DFT results

According to PBEsol, a single Co adatom on Ta(110) (remark: the same calculation in r2SCAN+rVV10 missed its lab check on metal adatoms; functionals disagree on its spin) has a ΔE_ads from the free atom (negative = exothermic) of -5.614 eV.

According to RPBE, a single Mo adatom on Ru(0001) under 1.5% of biaxial tension (remark: the same calculation in r2SCAN+rVV10 missed its lab check on metal adatoms) has a ΔE_ads from the free atom (negative = exothermic) of -4.902 eV.

According to r2SCAN+rVV10, a single Cu adatom on Cu(111) with a 3:1 Cu:Al mixed surface layer (remark: this method missed its lab check on metal adatoms; the added element's arrangement is assumed) has a ΔE_ads from the free atom (negative = exothermic) of -3.188 eV.

According to PBEsol, a single Ni adatom on W(110) (remark: the same calculation in r2SCAN+rVV10 missed its lab check on metal adatoms) has a ΔE_ads from the free atom (negative = exothermic) of -5.461 eV.